Simulation summary

* SiO2 on 4H-SiC(1-100), O atom (bonded to 1 C at 1.52 Å and 2 Si at 1.83 to 1.91 Å; 4.5 Å from the defect's centre; 1.0 Å into the amorphous SiO2 from the interface) at an O vacancy (charge +2; 0.3 Å into the amorphous SiO2 from the interface) in a stack: r²SCAN ΔSCF on HSE06 geometries (remark: atoms' shifts narrowly missed their lab check; one small model of the interface) ΔBE (O 1s, same atom, with defect minus without) 2.57 eV
* Ag diffusion along the Σ5 (210)[001] symmetric tilt grain boundary in fcc Rh: r2SCAN meta-GGA (remark: this method missed its lab check) energy of substitutional Ag above the most favourable Ag configuration there 0.00 eV, energy of the Ag–vacancy complex on Rh sites above the most stable Ag configuration there 0.90 eV, interstitial or interstitialcy Ag defect energy, with the most stable Ag state there as zero 1.14 eV
* amorphous In-Zn oxide (In:Zn = 2:1), O atom (neighbours In at 2.13 Å (which has 6 O), In at 2.13 Å (4 O), In at 2.17 Å (5 O), In at 2.39 Å (6 O); 2.36 Å from the defect) at an O vacancy (charge 0; the missing O was bonded to 3 In; nearest metals In at 1.6 Å, In at 2.0 Å, In at 2.1 Å, Zn at 3.6 Å and Zn at 3.6 Å): r2SCAN meta-GGA (remark: not checked against measurements; a learned potential made the glass; with the core hole its sign may differ) initial-state O 1s core-level shift (CLS) from the mean O binding energy in the defect-free film 0.35 eV, initial-state ΔBE(O 1s) vs. the same atom without the defect 0.55 eV
* bare Mo(110), loss peak (mostly the C-H stretch of CH3 bonded to N; the lower in wavenumber of 2 such) in the infrared difference spectrum (after less before, reacting groups only, field normal to the surface, 20 cm-1 line width) of the step NMe2* + H* → HNMe2 (earlier: HNMe2 dissociates at a bond to H), 1.1 nm² cell: r²SCAN+rVV10 (remark: not checked against measurements; the product may have lower forms) integrated IR intensity of a single line as high as the loss peak, per cell 10 km/mol
* (101) face of alpha-cristobalite SiO2 carrying 4.9 hydroxyls per square nanometre as single silanols, C atom (in C4H10BO2; bonded to 3 H and C; one of 2 alike) of the adsorbed product of the step O-H* + B(OEt)3 → O-B(OEt)2* + EtOH, coverage 0.61 per nm²: r²SCAN ΔSCF on r²SCAN+rVV10 geometries (remark: not checked against measurements; the product may have lower forms) core-level C 1s binding-energy shift (relative to C bonded to 3 H and C in gaseous B(OEt)3) -0.20 eV, initial-state part of the C 1s shift (relative to C bonded to 3 H and C in gaseous B(OEt)3) 0.42 eV, final-state (screening) part of the C 1s shift (relative to C bonded to 3 H and C in gaseous B(OEt)3) -0.62 eV
* pristine Ru(0001), band of the in-plane vibration of H bonded to three Ru (mixed with the up-and-down vibration of H bonded to three Ru; the higher in wavenumber of 2 such; 3 modes per cell) at the reacting site before the step SiH2* → SiH* + H* (earlier: SiH4 dissociates at its bond to H, then the fragment gives H to the face), 1.0 nm² cell: r²SCAN+rVV10 (remark: such values missed their lab check in r2SCAN+rVV10; one H had left the Si atom beforehand, which the equation doesn't show) intensity-weighted band center in the harmonic approximation 759 cm^-1, vibrational wavenumber in the harmonic approximation with hydrogen exchanged for deuterium 537 cm^-1
* sinoite (Si2N2O), P at the Si position (P_Si), net spin 1 μB at charge 0 and 0 μB at charge -1: HSE06 hybrid DFT (remark: one charge is never the lowest (negative U); it has rearranged away from the named sites; other motions may carry the capture; the carrier moves to other atoms on the way, and a lower barrier may exist; one vibration describes it poorly; such barriers missed their lab check, and real ones can be far lower) Marcus barrier for hole capture in charge state -1 0.21 eV
* BN in F-43m, C on B's site next to O on N's site, in its lowest form at each charge: HSE06 hybrid DFT (remark: not checked against measurements) acceptor level (0/-) above E_v 5.75 eV, rate of change with pressure of E_T − E_V for the (0/-1) level 28 meV/GPa, pressure coefficient of E_C − ε(0/-1) -25 meV/GPa
* formation of [Hg(C2H3N3)2(H2O)3]²⁺ from [Hg(C2H3N3)(H2O)5]²⁺ and C2H3N3 with release of 2 H2O in aqueous solution, ligand, in any protonation state: 1,2,4-triazole: LC-ωPBE-D3(BJ)/SMD//B3LYP-D4 with no outer waters (remark: the same calculation in ωB97M-V/SMD missed its lab check; the method's mean absolute error on like measurements is 10.4 log units; a structure keeps a stray imaginary mode) log10 of the stability constant at 25 °C 8.6
* (V_O + H) near the interface of amorphous SiO2 with overlying orthorhombic Hf0.5Zr0.5O2(100), 3.0 Å into the orthorhombic Hf0.5Zr0.5O2 from interface 1: r2SCAN meta-GGA (remark: one site in one model; shallow levels aren't counted; the passivant doesn't stay bonded at the defect; a nearby site is lower; a lower state of another sort isn't counted; includes a wider rearrangement of the stack; its depth differs with its charge) most stable charge state for E_F at the valence band maximum of orthorhombic Hf0.5Zr0.5O2 3 e, lowest-energy charge state with the Fermi level at the conduction-band minimum of orthorhombic Hf0.5Zr0.5O2 -1 e
* SiCl2 on Si-terminated HfSi(210) (b < c < a setting): rev-vdW-DF2 ΔE_ZPE upon adsorption 0.02 eV, adsorbate net charge from Bader charge analysis -0.73 e, ΔWF on adsorption, 1.07 nm² per adsorbate 0.14 eV, largest harmonic frequency of the adsorbed species 367 cm^-1
* single Nb adatom on hydroxylated monoclinic HfO2(-111), with 2.3 terminal OH and 2.3 bridging OH per nm², unreacted with the surface: rev-vdW-DF2 (remark: the same calculation in r2SCAN+rVV10 missed its lab check; the program warned about an electronic state) energy gain on adsorption of an isolated atom, E(slab) + E(free atom) − E(adatom/slab) 2.99 eV
* zinc-blende GaP in #216, Mg–O defect pair (Mg_Ga–O_P), charge -1, spin 1/2, about Cs symmetry, nucleus: P with 4 Ga at 2.36 to 2.38 Å, 2.38 Å from the atom with the most spin: HSE06 hybrid DFT (remark: the isotropic part lacks core polarization) ³¹P principal hyperfine coupling constant (smallest in magnitude) 46.3 MHz, ³¹P hyperfine parameter A_yy (principal value of intermediate magnitude) 49.4 MHz, ³¹P HFC A_zz (principal value of largest magnitude) 80.8 MHz
* cubic rocksalt (B1) ZnO with sodium and gallium substituting 16.7% and 16.7% of the cations, respectively, stress-free, one quasi-random Zn32Na8Ga8O48 cell: HSE06 on r²SCAN+rVV10 geometries (remark: this method missed its lab check) theoretical energy band gap (counting any defect levels) 2.94 eV
* non-crystalline In–Ga–Zn oxide with [In]:[Ga]:[Zn] = 1:4:1, Ga atom (bonded to 5 O; 3.08 Å from the defect) at interstitial H (charge -1; as H on metal; nearest metals Ga at 1.6 Å, Zn at 2.7 Å, Ga at 3.1 Å, Ga at 3.2 Å and Zn at 3.3 Å): r2SCAN meta-GGA (remark: not checked against measurements; a learned potential made the glass; usually not the lowest form at this charge; without the cell's charged background, about 0.2 eV higher per unit of positive charge; with the core hole its sign may differ) initial-state Ga 1s core-level shift (CLS) from the mean Ga binding energy in the defect-free film -0.26 eV, initial-state ΔBE(Ga 1s) vs. the same atom without the defect -0.09 eV
* slab model of the orthorhombic Pca21 Hf0.5Zr0.5O2 (111) surface (free-standing, 6 cation layers), polar axis c, Hf and Zr in alternate planes, with 1 × (OH⁻ added on the positive face and H⁺ added on the negative face), doped with 1 La for Hf and 1 interstitial H per 45 Å² cell, dopants in the outermost cation layer at the polarization's positive face: PBEsol on r²SCAN+rVV10 geometries (remark: the same calculation in r2SCAN+rVV10 missed its lab check) relative energy of La at this site vs. the film center (negative if more stable here) -2.439 eV per La
* clean (110) surface of GaAs, reaction Te(C2H5)2(g) → TeC2H5* + C2H5* (dissociative adsorption; TeC2H5 goes to the Ga atom and C2H5 to the As atom) at two bonded surface atoms (bare Ga and bare As), 1.35 nm² cell: r²SCAN+rVV10 (remark: this method missed its lab check on barriers) transition-state energy relative to the adsorbed state 1.86 eV, apparent activation energy (TS relative to the separated reactants) 0.45 eV, reverse barrier 2.02 eV
* amorphous Ga-Zn-O with Ga:Zn = 1:2, Zn atom (bonded to 5 O; to 4 O without the defect; 3.59 Å from the defect) at interstitial H (charge -1; as H on metal; nearest metals Ga at 1.6 Å, Zn at 1.7 Å, Zn at 2.8 Å, Ga at 3.1 Å and Zn at 3.4 Å): r2SCAN meta-GGA (remark: not checked against measurements; a learned potential made the glass; usually not the lowest form at this charge; includes a lasting rearrangement of the glass; without the cell's charged background, about 0.2 eV higher per unit of positive charge; with the core hole its sign may differ) initial-state Zn 1s core-level shift (CLS) from the mean Zn binding energy in the defect-free film -0.26 eV, initial-state ΔBE(Zn 1s) vs. the same atom without the defect -0.08 eV
* reaction SiH4* + Cl* → SiH3* + HCl* on Si-terminated IrSi(011) (axes b < a < c) precovered with 8.9 Cl per nm², 1.57 nm² cell: rev-vdW-DF2 (remark: DFT didn't follow the whole path) Si-H bond length in the transition state (breaking bond) 2.15 Å, H-Cl separation at the saddle point for the nascent bond 1.43 Å, imaginary frequency of the transition state (magnitude, rigid slab) 422 cm^-1, transition-state net Bader charge of the adsorbate 0.49 e
* ordered Hf0.5Zr0.5O2 in #7, F–Y defect pair (F_O–Y_Hf), polar orthorhombic phase, Hf and Zr in alternate (001) planes, charge -1, spin 1/2, on the O site with 1 Hf and 2 Zr at a mean 2.11 Å, about C1 symmetry, nucleus: O with 2 Zr at 2.03 to 2.22 Å, 1 Hf at 2.11 Å and 1 Y at 3.00 Å, 2.22 Å from the atom with the most spin: HSE06 hybrid DFT (remark: this charge is never the stable one) isotropic hyperfine parameter a for ¹⁷O -4.24 MHz, anisotropic part b of the ¹⁷O hyperfine interaction (A∥ = a_iso + 2b) -4.33 MHz, ¹⁷O quadrupole coupling constant 1.52 MHz, asymmetry parameter of the electric-field-gradient (EFG) tensor 0.54, Voronoi atomic spin population ρ 0.058 electrons, integrated p spin density inside the atomic PAW sphere 0.014 electrons
* wurtzite GaN in #186, Li–Si defect pair (Li_Ga–Si_Ga), charge +1, spin 1, about C1 symmetry, nucleus: N with 3 Ga at 1.90 to 1.92 Å and 1 Li at 1.93 Å, 3.37 Å from the atom with the most spin: PBEsol on HSE06 geometries a_iso(¹⁴N) 3.02 MHz, nitrogen-14 anisotropic hyperfine parameter (A∥ − a)/2 2.83 MHz, ¹⁴N quadrupole coupling constant e²qQ/h -1.21 MHz, Voronoi atomic spin population ρ 0.138 electrons
* gaseous Ni(CO)2(NCMe), name: (acetonitrile)dicarbonylnickel: ωB97M-V//ωB97X-D3(BJ) C 2p contribution to the orbital occupied by the extra electron at the optimized anion geometry 52 %, O 2p contribution to the orbital occupied by the extra electron at the optimized anion geometry 16 %, N 2p contribution to the orbital occupied by the extra electron at the optimized anion geometry 10 %, Ni 3d contribution to the orbital occupied by the extra electron at the optimized anion geometry 6 %, excess-electron orbital weight outside the occupied free-atom shells (relaxed anion) 13 %
* H2O2* decomposition to OOH* and H* on the (111) face of iridium carrying 3.1 acetylacetonate groups per square nanometer, 1.61 nm² cell, acac: acetylacetonate: rev-vdW-DF2 (remark: this method missed its lab check on clean surfaces' barriers; the layer has a lower arrangement that the search missed; the search may have missed a lower arrangement of the layer) energy barrier for the surface reaction from the adsorbed initial state 0.49 eV
* ZrC in #225, Zn diffusion via vacancies, on Zr's site, paired with a vacancy of Zr: optB86b-vdW on r²SCAN geometries (remark: the same calculation in r2SCAN missed its lab check; a lower path may be missing) diffusion activation energy at constant vacancy concentration 1.47 eV